DFT results

With r²SCAN, we obtain for an added Rb atom in a-InGaZnO$_4$ (charge +1 e, most stable site in each amorphous cell, cell-averaged) (remark: a learned potential made the glass) a Bader charge of Rb of 0.83 e and a N↑ − N↓ of 0 μ_B.
Calculations on an extra Rb atom in organosilicate glass (SiCOH) with CH2 as a quarter of its bridges (charge +1, mean over cells) with r²SCAN (remark: the glass is a bond-switching model) yield a Bader charge of rubidium (Rb) at the saddle point of the diffusion hop of 0.90 e, a transition-state total magnetic moment for migration of 0 μ_B, a NN distance of Rb (migration transition state, TS) of 2.46 Å and a strain energy of the amorphous host at the migration saddle point of 0.81 eV.
With r²SCAN, we obtain for an extra Rb atom in fluorosilicate glass (SiOF) with 7% F (charge +1, mean over cells) (remark: the glass is a bond-switching model) a Bader charge of rubidium (Rb) at the saddle point of the diffusion hop of 0.91 e, a transition-state total magnetic moment for migration of 0 μ_B, a NN distance of Rb (migration transition state, TS) of 2.59 Å and a strain energy of the amorphous host at the migration saddle point of 0.88 eV.
Calculations on an extra Rb atom in amorphous Al2O3 (charge +1, mean over cells' lowest sites) with r²SCAN (remark: a learned potential made the glass) yield a Bader charge of Rb of 0.82 e and a N↑ − N↓ of 0 μ_B.